First-principles data

Zr11Co4Al9 (Cmmm, #65) by r2SCAN meta-GGA → volume 18 Å³/atom
RbKGa2Cl8 (R-3) by r2SCAN+rVV10 → volume 29 Å³/atom
C16H11NO3 (P-1, #2) by r2SCAN+rVV10 → volume 10 Å³/atom
Rb2N2Te (C2/c, #15) by r2SCAN+rVV10 → volume 31 Å³/atom